Calculated properties

r²SCAN run on Zn at an Ta site in a-TaB2, site-averaged (remark: not checked against measurements; a learned potential made the glass; some hops end in hardly any well; only 2 sites gave a value; sites were chosen for an easy hop of the host's atom) finished: Em (hop into adjacent Ta vacancy) = 0.32 eV